Formula	System	Functional	Remark	Electron affinity from the bulk CBM, averaged over both surfaces [eV]
a free-standing (100) film of 6 cation layers cut from polar orthorhombic (Pca21) HfO2	polar axis c, with 2 HF taken up on each face per 25 Å² cell	one-shot HSE06 on r2SCAN+rVV10 orbitals and geometries	not checked against measurements; sensitive to the arrangement of H; the k-mesh can miss a band edge	2.10
a free-standing (0001) film of 8 cation layers cut from α (corundum, R-3c) Al2O3	indexed on a 4.8 × 4.8 × 13.0 Å cell, with 1 × (O added as a peroxide) on each face per 20 Å² cell	one-shot HSE06 on r2SCAN+rVV10 orbitals and geometries	not checked against measurements; the k-mesh can miss a band edge	0.26